formula & symmetry & theory & remark & E_form [eV/atom] \\
\hline
BaSr2S3 & P-3m1 & r²SCAN+D3(BJ) & - & -2.5 \\
TlIrTe2 & P-3m1 & LDA+SOC & - & -0.2 \\
TlKF2 & R-3m & rSCAN & doubtful: it includes the strain energy of another functional's geometry & -2.4 \\
Be2Si2PSb3 & C2 & WC & - & 0.0 \\
SrAgO2 & Cmmm & SCAN & doubtful: it includes the strain energy of another functional's geometry & -1.7 \\
InSeS2 & P1 & rSCAN & doubtful: it includes the strain energy of another functional's geometry & -0.4 \\
Al6AsP2Sb3 & C2/m & PBEsol & - & -0.1 \\
NiPtAl2 & I-4m2 & r2SCAN & - & -0.8 \\
ordered Cd0.25Zn0.75Se0.25Te0.75 & R3m & PET-OMAD-S (machine-learned potential) & - & -0.4 \\
ZnSiSb2 & Pna2_1 & PBEsol & - & 0.1 \\
ordered Mg0.5Cd0.25Hg0.25Te & Pm & HSE06 & - & -0.7 \\
Cd2HgSSe2 & P3m1 & MACE-MPA-0 (machine-learned potential) & - & -0.5 \\
YScIn2N4 & R3m & PET-OMat-S (machine-learned potential) & - & -0.8 \\
YAg4Zn2 & I4/mmm & PBEsol & - & -0.2 \\
SrCaBi3 & C2/c & WC & doubtful: it includes the strain energy of another functional's geometry & -0.7 \\
BaCaSnO4 & Cmcm & r2SCAN & - & -2.6 \\